Simulation summary

| compound | symmetry | functional | remark | formation energy [eV/atom] |
|---|---|---|---|---|
| ordered W$_{3}$Se$_{0.5}$S$_{1.5}$ | Amm2 | rev-vdW-DF2 | doubtful: it includes the strain energy of another functional's geometry | -0.1 |